Computed values

Compound & System & Theory & Remark & Result \\
\hline
I41/amd YSi2(103) on Im-3m Nb(110) & - & r2SCAN+rVV10 & - & work of separation 3.59 J/m²; shortest distance across 2.50 Å; contact potential -0.37 eV \\
TiGe2 contact to AlGaSb2(110) & - & r2SCAN with HSE06 band edges & this method failed a lab check: a barrier's change between two contacts on one III–V crystal; this method failed a lab check: a barrier's change between two nitrides or other such compounds on Si or Ge & electron barrier 0.41 eV; hole barrier 0.43 eV \\
substitutional C on the As site at the Al0.25Ga0.75As/GaAs(001) interface & incorporated dose: 0.78x10^14 at/cm2 & r2SCAN & - & segregation energy (from the interior of GaAs) -0.12 eV; segregation energy (from the interior of Al0.25Ga0.75As) -0.04 eV \\
Pm-3m ScPd3(100) on F-43m InP(110) & - & r2SCAN+rVV10 & this method failed a lab check: work of separation & work of separation 2.46 J/m² \\